DFT results

GGA-PBEsol gives tetragonal Rh3Si(101) surface [I4/mcm, #140] (10.8 Å thick) an E_surf of 2.29 J/m².
BLYP gives rhombohedral ordered Mg0.25Cd0.5Zn0.25S(11-20) surface [R3m, #160] (10.0 Å thick) (remark: doubtful: it includes the strain energy of another functional's geometry) an E_surf of 0.29 J/m².
HISS+SOC predicts that monoclinic Ba2Sr3Ca4 [C2/m, #12] has a calculated band gap of 0.00 eV.
GGA-PBEsol predicts that a Pb(Sb) center in trigonal CdSb2 [P-3m1, #164] (1/18 substitution) has a DOS within ~0.4 eV of E_F of 0.442 states/eV per atom.
HSE06 hybrid DFT gives a neutral Ga-on-W antisite in WCo2Ga [P4/mmm] (32-atom cell) a DOS within ~0.4 eV of E_F of 0.299 states/eV per atom.
HSE06 hybrid DFT gives a Ti(Si) center in cubic trinickel silicide [Pm-3m, #221] (1/8 substitution) a ΔE_sub of 0.05 eV.
r2SCAN meta-GGA gives a (100) film of SrPd2P4 (about 10 Å thick (on the ordered crystal's own axes)) a work function of 4.50 eV.
HISS gives Ba3SiI2 [Fddd] a calculated largest spacing between adjacent energy levels near the Fermi level of 0.684 eV and a calculated ε(lowest unoccupied) − ε(highest occupied) of 0.684 eV.
GGA-PBEsol gives the (010) surface of LaCo2Zn5 [Immm] (3.6 Å film) an E_surf of 1.34 J/m².
r2SCAN meta-GGA predicts that tetragonal PtAuCuIn(100) surface [I-4m2, #119] (8.0 Å thick) has an average nearest-neighbor distance of 2.694 angstrom, a film thickness (nucleus to nucleus) of 6.916 angstrom and a minimum atomic pair distance r_min of 2.657 angstrom.
GGA-PBEsol gives a Ge(Si) center in orthorhombic Mn2CoSi [Pmmm, #47] (1/8 substitution) a DOS within ~0.4 eV of E_F of 0.695 states/eV per atom, a spin polarization near the Fermi level of 62.20 %, a net magnetic moment of the simulation cell (spin only) of 23.98 μ_B and a maximum atom-resolved spin moment of 2.586 μ_B.
GGA-PBEsol predicts that trigonal Fe6Co5Ni(10-10) surface [P-3m1, #164] (10.3 Å thick) (remark: doubtful: the result may have an error that comes from the set-up or the analysis) has a maximum atom-resolved spin moment of 2.925 μ_B.